DFT results

[DD-r²SCANH+SOC] Mg3HgS4 (space group P-43m), +2% biaxial strain in the (110) plane: calculated smallest direct gap = 3.469 eV